{"formula": "stannite CuZn₂GaS₄", "case": "temperature: 300, mass of: Ga, mass: 114.8", "xc": "Boltzmann equation in the hybrid HSE06, with Ga's mass set to 114.8", "mean lattice thermal conductivity at 300 K by the Boltzmann equation in HSE06, with one element's mass changed [W/(m K)]": 15.68, "lattice thermal conductivity in its best direction at 300 K by the Boltzmann equation in HSE06, with one element's mass changed [W/(m K)]": 16.07, "lattice thermal conductivity in its worst direction at 300 K by the Boltzmann equation in HSE06, with one element's mass changed [W/(m K)]": 15.49, "ratio of the best direction's lattice thermal conductivity to the worst's at 300 K by the Boltzmann equation in HSE06, with one element's mass changed": 1.04, "mean lattice thermal conductivity with one isotope of each element at 300 K by the Boltzmann equation in HSE06, with one element's mass changed [W/(m K)]": 15.92, "mean width of the phonons, as a share of their frequency, at 300 K by the Boltzmann equation in HSE06, with one element's mass changed [%]": 2.17}
{"formula": "platinum vanadium oxide (PtVO₄)", "sg": "I4₁md, no. 109", "case": "temperature: 300, mass of: Pt, mass: 51.0", "xc": "Boltzmann equation in the hybrid HSE06, with Pt's mass set to 51", "remark": "without scattering by spins", "mean lattice thermal conductivity at 300 K by the Boltzmann equation in HSE06, with one element's mass changed [W/(m K)]": 19.62, "lattice thermal conductivity in its best direction at 300 K by the Boltzmann equation in HSE06, with one element's mass changed [W/(m K)]": 24.71, "lattice thermal conductivity in its worst direction at 300 K by the Boltzmann equation in HSE06, with one element's mass changed [W/(m K)]": 17.08, "ratio of the best direction's lattice thermal conductivity to the worst's at 300 K by the Boltzmann equation in HSE06, with one element's mass changed": 1.45, "mean lattice thermal conductivity with one isotope of each element at 300 K by the Boltzmann equation in HSE06, with one element's mass changed [W/(m K)]": 19.64, "lattice thermal conductivity along a at 300 K by the Boltzmann equation in HSE06, with one element's mass changed [W/(m K)]": 17.08}